Computed values

3C-SiC (F-43m), Ge on C's site, charge +2, 2 unpaired electrons / HSE06 (partly with r²SCAN force constants) + T-matrix (remark: not checked against measurements; the defect's scattering is probably a little low; a weak resonance can come from the cell's size; leaves out scattering by the defect's spin or reorientation; rough, as its electronic state depends on the k-points) / phonon frequency at the scattering resonance 4.5 THz